DFT results

Q: What does DFT (PBE) give for YMn6Co6 [C2/m]?
A: The atomic volume is 13 A^3/atom.

Q: What does DFT (PBEsol) give for AgSrAs [P42/mmc]?
A: The elastic stiffness c13 is 20.08 GPa, the elastic stiffness c33 is 46.40 GPa and the elastic stiffness c44 is 5.32 GPa.

Q: What does HSE06 hybrid DFT give for ordered Sn0.5Si0.5O2 [Cmmm]?
A: The calculated E_gap is 3.7 eV.

Q: What does MS2 give for cubic Na3SbSe4 [I-43m] ((001)-plane biaxial strain: +2.4%, cell clamped out of plane)?
A: The calculated minimum direct energy gap is 1.487 eV.

Q: What does PET-OMat-S (machine-learned potential) give for Y2AlBN4 [Pm] (remark: without LO-TO splitting)?
A: The highest Γ-point phonon frequency is 1125 cm⁻¹.

Q: What does BLYP give for Co3NiGe4 [R3] (-1.6% biaxial strain in the (0001) plane)?
A: The atomic volume is 14 A^3/atom.

Q: What does SevenNet-l3i5 (machine-learned potential) give for ordered LiNb0.5Ta0.5O3 [R-3] (R-3 atomic arrangement with 100% mixed pairs)?
A: The isotropic shear modulus μ (Hill approximation) is 32.25 GPa, the polycrystalline Young's modulus (Hill) is 85.48 GPa, the highest Gamma-point phonon wavenumber of the calculated cell is 775.5 cm⁻¹, the relative energy vs. R3 ordering is 0.410 meV per atom, the VRH Poisson's ratio is 0.325 and the polycrystalline P-wave velocity is 4.772 km s⁻¹.

Q: What does DFT (PBEsol) give for HfZrTi2O8 [C222] (+1.6% uniaxial strain along [001], other dimensions held)?
A: The strain energy E_s is 2.516 meV per atom and the tension-positive uniaxial stress is 4.382 GPa.

As measured, unstrained GaN (hexagonal, P63mc) has a band gap of 3.44 eV (298 K).
Q: What does PBE+D3 give for GaN ((0001) in-plane biaxial strain of +3%)?
A: The calculated E_gap is 1.6 eV.

Q: What does MACE-MPA-0 (machine-learned potential) give for B1 YSb (remark: without LO-TO splitting)?
A: The highest Γ-point phonon frequency is 145 cm⁻¹.

Task: estimate the MACE-MPA-0 (machine-learned potential) result for Hf3Nb2Cr3N8 [Pm].
Answer: wavenumber of the lowest-lying optical phonon at the Brillouin zone centre (negative if imaginary) 70.29 cm⁻¹

Q: What does PET-OMat-S (machine-learned potential) give for In3Ga2N3As2 [Imm2]?
A: The isotropic shear modulus μ (Hill approximation) is 31.40 GPa and the polycrystalline Young's modulus (Hill) is 84.21 GPa.

In experiments on GaAs (F-43m), the bulk modulus is 74.7 GPa.
Q: What does MACE-MPA-0 (machine-learned potential) give for B1 GaAs?
A: The bulk modulus K is 74 GPa.

Task: estimate the optB88-vdW result for ordered Nb0.5Ta0.5P [P-6m2] (-1% strain applied along the [1-100] axis).
Answer: N(E) within ~0.2 eV of E_F 0.177 states/eV per atom and average v_F 3.590 10⁵ m/s

Task: estimate the PW91 result for LiCa2InO4 [P4/mmm].
Answer: N(E) within ~0.2 eV of E_F 0.139 states/eV per atom

Q: What does DFT (PBEsol) give for ordered Ta0.5Nb0.5O2 [P21/c] (uniaxial [100] strain of +3%, laterally clamped)?
A: The N(E) within ~0.4 eV of E_F is 0.450 states/eV per atom, the strain energy E_s is 11.28 meV per atom and the tension-positive uniaxial stress is 10.65 GPa.